Computed values

Formula	Space group	Functional	Remark	Alloy formation enthalpy from the I4/mmm parent compounds Hf3Te2 and Hf3Se2 [meV atom⁻¹]
orthorhombic ordered Hf3Te1.5Se0.5	Amm2	DFT (LDA)	doubtful: it includes the strain energy of another functional's geometry	8.691
orthorhombic Hf3TeSe	Cmcm	HSE12s	doubtful: it includes the strain energy of another functional's geometry	6.278